DFT results

Formula, Space group, Case, Theory, Theoretical band gap [eV]
Ni2GeSi, Pmc21, "-1.5% biaxial strain in the (100) plane, other dimensions held", GGA-PBE, 0.0